Relaxed structures from a DFT study of NH2 adsorbed on Mo(110) precovered with 1.8 CH2CHCHCH2 per nm²

They can include metastable forms and reference structures, such as a clean host or a free molecule. Learned potentials proposed many of the starting structures, and made any amorphous part.

A slab (C8H14Mo64N), relaxed in rev-vdW-DF2 with the first 32 atoms held:
87
Lattice="10.9074 0 0 -3.6358 10.2836 0 0 0 22.5" pbc="T T F"
Mo 0 0 6
Mo 2.727 0 6
Mo 5.454 0 6
Mo 8.181 0 6
Mo -0.909 2.571 6
Mo 1.818 2.571 6
Mo 4.545 2.571 6
Mo 7.272 2.571 6
Mo -1.818 5.142 6
Mo 0.909 5.142 6
Mo 3.636 5.142 6
Mo 6.363 5.142 6
Mo -2.727 7.713 6
Mo 0 7.713 6
Mo 2.727 7.713 6
Mo 5.454 7.713 6
Mo 0.909 1.285 8.226
Mo 3.636 1.285 8.226
Mo 6.363 1.285 8.226
Mo 9.089 1.285 8.226
Mo 0 3.856 8.226
Mo 2.727 3.856 8.226
Mo 5.454 3.856 8.226
Mo 8.181 3.856 8.226
Mo -0.909 6.427 8.226
Mo 1.818 6.427 8.226
Mo 4.545 6.427 8.226
Mo 7.272 6.427 8.226
Mo -1.818 8.998 8.226
Mo 0.909 8.998 8.226
Mo 3.636 8.998 8.226
Mo 6.363 8.998 8.226
Mo 2.739 0.031 10.446
Mo 6.377 5.106 10.437
Mo 3.646 5.163 10.42
Mo 7.265 10.279 10.436
Mo 5.436 0.011 10.487
Mo 1.829 2.555 10.466
Mo 4.549 2.595 10.461
Mo 7.295 2.554 10.467
Mo 9.985 2.569 10.48
Mo -1.807 5.143 10.458
Mo 0.916 5.143 10.491
Mo -2.732 7.727 10.454
Mo -0.006 7.723 10.464
Mo 2.729 7.724 10.473
Mo 5.456 7.695 10.458
Mo 4.558 10.262 10.482
Mo 7.326 6.324 12.546
Mo 0.871 1.242 12.577
Mo 6.306 1.267 12.568
Mo 5.498 3.821 12.578
Mo 0.019 3.91 12.62
Mo 4.592 6.431 12.585
Mo 1.771 6.466 12.639
Mo -1.824 8.906 12.606
Mo 0.925 8.98 12.615
Mo 3.613 9.014 12.641
Mo 9.132 1.283 12.704
Mo 8.175 3.797 12.706
Mo 2.76 3.885 12.671
Mo -0.862 6.443 12.708
Mo 6.323 8.986 12.711
Mo 3.564 1.291 12.754
N 8.579 2.497 14.417
C 7.455 7.708 14.41
C 5.011 8.092 14.427
H 7.145 6.585 14.494
C 2.207 1.287 14.584
C 1.792 3.791 14.59
C 2.378 5.138 14.571
H 4.887 6.97 14.618
C -1.984 7.871 14.594
H 1.076 1.2 14.679
C 2.693 2.651 14.765
H 0.701 3.671 14.829
H 1.621 5.943 14.778
C 6.361 8.546 14.847
H -1.509 6.889 14.87
H 7.751 2.262 14.974
H 4.185 8.621 14.952
H 9.34 2.725 15.064
H 2.644 0.512 15.225
H 3.286 5.293 15.167
H -1.636 8.608 15.339
H 3.575 2.807 15.396
H 6.486 9.343 15.584

A slab (C8H14Mo64N), relaxed in rev-vdW-DF2 with the first 32 atoms held:
87
Lattice="10.9074 0 0 -3.6358 10.2836 0 0 0 22.5" pbc="T T F"
Mo 0 0 6
Mo 2.727 0 6
Mo 5.454 0 6
Mo 8.181 0 6
Mo -0.909 2.571 6
Mo 1.818 2.571 6
Mo 4.545 2.571 6
Mo 7.272 2.571 6
Mo -1.818 5.142 6
Mo 0.909 5.142 6
Mo 3.636 5.142 6
Mo 6.363 5.142 6
Mo -2.727 7.713 6
Mo 0 7.713 6
Mo 2.727 7.713 6
Mo 5.454 7.713 6
Mo 0.909 1.285 8.226
Mo 3.636 1.285 8.226
Mo 6.363 1.285 8.226
Mo 9.089 1.285 8.226
Mo 0 3.856 8.226
Mo 2.727 3.856 8.226
Mo 5.454 3.856 8.226
Mo 8.181 3.856 8.226
Mo -0.909 6.427 8.226
Mo 1.818 6.427 8.226
Mo 4.545 6.427 8.226
Mo 7.272 6.427 8.226
Mo -1.818 8.998 8.226
Mo 0.909 8.998 8.226
Mo 3.636 8.998 8.226
Mo 6.363 8.998 8.226
Mo 5.457 0.008 10.448
Mo 1.802 2.547 10.43
Mo 4.561 2.595 10.43
Mo 0.906 5.134 10.449
Mo 5.461 7.744 10.444
Mo 8.173 7.682 10.444
Mo 7.282 2.581 10.49
Mo 9.988 2.56 10.49
Mo -1.813 5.145 10.475
Mo 6.365 5.143 10.488
Mo 3.634 5.168 10.451
Mo -0.002 7.689 10.472
Mo 2.729 7.735 10.473
Mo -0.907 10.258 10.451
Mo 4.539 10.28 10.475
Mo 7.27 10.282 10.488
Mo 3.608 1.34 12.529
Mo 2.756 3.8 12.53
Mo 6.31 1.253 12.608
Mo 0.052 3.887 12.608
Mo 7.315 6.409 12.599
Mo -0.931 6.477 12.627
Mo 3.657 8.948 12.628
Mo 6.319 9.017 12.6
Mo 0.862 1.262 12.691
Mo 9.145 1.282 12.709
Mo 5.5 3.88 12.691
Mo 8.125 3.859 12.709
Mo 1.792 6.387 12.715
Mo 4.543 6.392 12.653
Mo -1.814 9.034 12.654
Mo 0.934 9.036 12.713
C 3.467 0.025 14.432
N 8.633 2.569 14.392
C 2.887 5.11 14.436
C 0.451 5.552 14.431
C 2.269 9.872 14.43
H 3.798 1.137 14.507
H 2.555 4.001 14.514
H 6.063 0.713 14.624
H 0.291 4.428 14.624
C 4.358 5.266 14.594
C -1.64 10.154 14.596
H 1.517 0.852 14.865
H 4.84 4.285 14.861
C 1.807 5.973 14.856
H -0.368 6.1 14.948
H 3.087 9.325 14.95
C 0.912 9.449 14.854
H 7.829 2.358 14.992
H 9.436 2.78 14.994
H 4.722 6.008 15.323
H -2.003 9.412 15.326
H 1.955 6.777 15.583
H 0.765 8.645 15.58

A slab (C8H14Mo64N), relaxed in rev-vdW-DF2 with the first 32 atoms held:
87
Lattice="10.9074 0 0 -3.6358 10.2836 0 0 0 22.5" pbc="T T F"
Mo 0 0 6
Mo 2.727 0 6
Mo 5.454 0 6
Mo 8.181 0 6
Mo -0.909 2.571 6
Mo 1.818 2.571 6
Mo 4.545 2.571 6
Mo 7.272 2.571 6
Mo -1.818 5.142 6
Mo 0.909 5.142 6
Mo 3.636 5.142 6
Mo 6.363 5.142 6
Mo -2.727 7.713 6
Mo 0 7.713 6
Mo 2.727 7.713 6
Mo 5.454 7.713 6
Mo 0.909 1.285 8.226
Mo 3.636 1.285 8.226
Mo 6.363 1.285 8.226
Mo 9.089 1.285 8.226
Mo 0 3.856 8.226
Mo 2.727 3.856 8.226
Mo 5.454 3.856 8.226
Mo 8.181 3.856 8.226
Mo -0.909 6.427 8.226
Mo 1.818 6.427 8.226
Mo 4.545 6.427 8.226
Mo 7.272 6.427 8.226
Mo -1.818 8.998 8.226
Mo 0.909 8.998 8.226
Mo 3.636 8.998 8.226
Mo 6.363 8.998 8.226
Mo 0.013 0.024 10.436
Mo 7.283 2.573 10.444
Mo 3.615 5.148 10.45
Mo 2.745 7.732 10.425
Mo -0.903 10.273 10.439
Mo 5.445 0.018 10.48
Mo 8.19 0.006 10.481
Mo 1.827 2.55 10.486
Mo 4.532 2.57 10.504
Mo 9.978 2.564 10.459
Mo 0.916 5.117 10.468
Mo 6.369 5.137 10.464
Mo 9.067 5.155 10.487
Mo -2.717 7.712 10.463
Mo 0.027 7.698 10.47
Mo 5.481 7.691 10.457
Mo 5.481 3.862 12.538
Mo 0.978 1.208 12.551
Mo 8.993 1.306 12.635
Mo -0.046 3.812 12.581
Mo 8.159 3.837 12.615
Mo 4.573 6.4 12.567
Mo 0.863 8.946 12.606
Mo -1.76 8.957 12.578
Mo 3.657 8.99 12.59
Mo 6.367 1.228 12.704
Mo 3.64 1.304 12.709
Mo -0.927 6.416 12.653
Mo 1.817 6.426 12.687
Mo 6.373 9.019 12.668
Mo 2.662 3.876 12.758
Mo 7.23 6.451 12.78
N 5.013 1.309 14.407
C 9.704 0.025 14.55
C 1.283 3.793 14.575
C 0.827 6.285 14.591
C 5.891 6.454 14.621
C 1.387 7.647 14.591
C 5.49 8.955 14.629
H 0.153 3.695 14.67
H 4.763 6.396 14.702
H 8.942 0.824 14.769
C 1.762 5.162 14.758
C 6.404 7.815 14.768
H 0.598 8.419 14.783
H -0.254 6.131 14.852
H 4.424 8.838 14.927
H 5.061 0.503 15.038
H 4.99 2.155 14.985
H 10.628 0.211 15.116
H 1.717 3.017 15.217
H 2.277 7.822 15.211
H 6.308 5.678 15.273
H 2.62 5.326 15.421
H 7.303 7.968 15.376

A slab (C8H14Mo64N), relaxed in rev-vdW-DF2 with the first 32 atoms held:
87
Lattice="10.9074 0 0 -3.6358 10.2836 0 0 0 22.5" pbc="T T F"
Mo 0 0 6
Mo 2.727 0 6
Mo 5.454 0 6
Mo 8.181 0 6
Mo -0.909 2.571 6
Mo 1.818 2.571 6
Mo 4.545 2.571 6
Mo 7.272 2.571 6
Mo -1.818 5.142 6
Mo 0.909 5.142 6
Mo 3.636 5.142 6
Mo 6.363 5.142 6
Mo -2.727 7.713 6
Mo 0 7.713 6
Mo 2.727 7.713 6
Mo 5.454 7.713 6
Mo 0.909 1.285 8.226
Mo 3.636 1.285 8.226
Mo 6.363 1.285 8.226
Mo 9.089 1.285 8.226
Mo 0 3.856 8.226
Mo 2.727 3.856 8.226
Mo 5.454 3.856 8.226
Mo 8.181 3.856 8.226
Mo -0.909 6.427 8.226
Mo 1.818 6.427 8.226
Mo 4.545 6.427 8.226
Mo 7.272 6.427 8.226
Mo -1.818 8.998 8.226
Mo 0.909 8.998 8.226
Mo 3.636 8.998 8.226
Mo 6.363 8.998 8.226
Mo 8.157 0.003 10.436
Mo 1.804 2.536 10.448
Mo 0.932 5.139 10.427
Mo 3.627 5.139 10.445
Mo 2.74 7.72 10.445
Mo 5.471 7.73 10.447
Mo 2.702 0 10.467
Mo 5.441 0.004 10.488
Mo 4.548 2.564 10.493
Mo 7.273 2.553 10.451
Mo 9.982 2.561 10.467
Mo -1.794 5.146 10.455
Mo 6.386 5.13 10.474
Mo -2.72 7.701 10.467
Mo 0.019 7.709 10.472
Mo 7.254 10.282 10.487
Mo 0.12 3.855 12.538
Mo 5.473 3.85 12.634
Mo -0.939 6.403 12.638
Mo 4.625 6.409 12.557
Mo 7.271 6.427 12.636
Mo 0.846 8.942 12.588
Mo -1.859 8.995 12.618
Mo 3.606 8.992 12.628
Mo 6.386 8.962 12.597
Mo 0.929 1.231 12.707
Mo 3.626 1.281 12.704
Mo 6.375 1.254 12.685
Mo 9.099 1.293 12.652
Mo 2.808 3.873 12.657
Mo 8.213 3.88 12.713
Mo 1.843 6.446 12.691
N 5.01 1.277 14.391
C -1.119 3.261 14.417
C 8.578 5.426 14.45
C 3.371 5.832 14.44
C 2.159 7.996 14.418
H -0.166 3.927 14.501
H 4.322 6.495 14.528
C 10.112 1.816 14.59
H 3.144 8.545 14.645
C 3.685 4.394 14.659
H -1.331 5.963 14.653
H 0.294 1.681 14.843
C 2.203 6.578 14.843
C 8.629 4.002 14.856
H 1.332 8.545 14.922
H 5.08 0.461 15.005
H 4.92 2.096 15
H 4.758 4.276 14.951
H 7.79 6.001 14.98
H 9.543 1.251 15.347
H 3.063 3.845 15.388
H 7.918 3.596 15.581
H 1.48 6.184 15.563

A slab (C8H14Mo64N), relaxed in rev-vdW-DF2 with the first 32 atoms held:
87
Lattice="10.9074 0 0 -3.6358 10.2836 0 0 0 22.5" pbc="T T F"
Mo 0 0 6
Mo 2.727 0 6
Mo 5.454 0 6
Mo 8.181 0 6
Mo -0.909 2.571 6
Mo 1.818 2.571 6
Mo 4.545 2.571 6
Mo 7.272 2.571 6
Mo -1.818 5.142 6
Mo 0.909 5.142 6
Mo 3.636 5.142 6
Mo 6.363 5.142 6
Mo -2.727 7.713 6
Mo 0 7.713 6
Mo 2.727 7.713 6
Mo 5.454 7.713 6
Mo 0.909 1.285 8.226
Mo 3.636 1.285 8.226
Mo 6.363 1.285 8.226
Mo 9.089 1.285 8.226
Mo 0 3.856 8.226
Mo 2.727 3.856 8.226
Mo 5.454 3.856 8.226
Mo 8.181 3.856 8.226
Mo -0.909 6.427 8.226
Mo 1.818 6.427 8.226
Mo 4.545 6.427 8.226
Mo 7.272 6.427 8.226
Mo -1.818 8.998 8.226
Mo 0.909 8.998 8.226
Mo 3.636 8.998 8.226
Mo 6.363 8.998 8.226
Mo -2.715 7.71 10.443
Mo 5.481 7.724 10.42
Mo 4.513 10.281 10.428
Mo 2.706 0.006 10.467
Mo 5.428 0.02 10.468
Mo 10.887 0.01 10.48
Mo 1.815 2.547 10.463
Mo 4.55 2.56 10.476
Mo 7.272 2.564 10.464
Mo 9.988 2.587 10.466
Mo 3.614 5.143 10.464
Mo 6.371 5.14 10.487
Mo 9.087 5.145 10.453
Mo 0.927 5.155 10.46
Mo 0.021 7.699 10.491
Mo 2.746 7.725 10.468
Mo -0.025 3.88 12.55
Mo 2.727 3.824 12.602
Mo 5.484 3.889 12.61
Mo 7.316 6.404 12.625
Mo -0.932 6.466 12.59
Mo 0.894 8.946 12.577
Mo -1.827 9.005 12.608
Mo 3.563 9.037 12.553
Mo 6.397 9.011 12.576
Mo 0.932 1.256 12.658
Mo 3.611 1.323 12.715
Mo 6.293 1.262 12.688
Mo 9.063 1.26 12.664
Mo 4.563 6.453 12.668
Mo 8.227 3.852 12.752
Mo 1.869 6.372 12.769
N 4.963 1.214 14.414
C 10.016 1.346 14.592
C -1.323 3.835 14.591
C 2.314 5.11 14.605
C 4.809 5.545 14.599
C 5.883 6.547 14.565
C 5.808 10.276 14.55
H -0.197 3.895 14.676
H 2.612 4.018 14.707
H 6.591 9.5 14.746
C 9.093 2.471 14.759
C 3.438 6.028 14.77
H 6.895 6.101 14.766
H 0.191 1.478 14.862
H 5.056 4.484 14.86
H 5.001 0.354 14.973
H 4.891 2.007 15.059
H 4.899 10.091 15.142
H 9.168 4.614 15.241
H 5.736 7.448 15.174
H 1.444 5.268 15.255
H 8.211 2.306 15.389
H 3.295 6.915 15.397
